Computed values

AlCl3 adsorbed on fluorinated MgO(111), with 13.1 bridging F per nm², molecular adsorption, coverage 1.09 nm⁻² | r²SCAN+rVV10 | minimum Al-F distance between adsorbate Al and surface F: 2.03 angstrom | maximum change in Al–Cl bond length upon adsorption: 0.023 angstrom
AlMe3 adsorbed on AlN(10-10), with one F on each top Al and one H on each top N, molecular adsorption, coverage 1.08 nm⁻² | r²SCAN+rVV10 | minimum Al-F distance between adsorbate Al and surface F: 2.02 angstrom | maximum change in Al–C bond length upon adsorption: 0.023 angstrom
AlMe3 adsorbed on GaN(10-10), with one F on each top Ga and one H on each top N, coverage 1.01 per nm², intact | r²SCAN+rVV10 (remark: at best metastable, as a reacted form is lower in r2SCAN+rVV10) | minimum Al-F distance between adsorbate Al and surface F: 1.96 angstrom | maximum change in Al–C bond length upon adsorption: 0.030 angstrom
AlCl3 adsorbate on the (110) face of fluorinated rutile GeO2, 5.6 terminal F/nm² and 5.6 bridging F/nm², 0.93 intact molecules per nm² | r²SCAN+rVV10 (remark: the gap nearly closes, so it's sensitive to the cell and method; at best metastable, as a reacted form is lower in r2SCAN+rVV10) | minimum Al-F distance between adsorbate Al and surface F: 1.90 angstrom | maximum change in Al–Cl bond length upon adsorption: 0.043 angstrom